Simulation summary

## C-type Y$_2$O$_3$, nitrogen–calcium defect pair (NO–CaY), charge +1, C1 symmetry
RPBE at r2SCAN's lattice results
bond length N-O (at the defect): 1.405 Å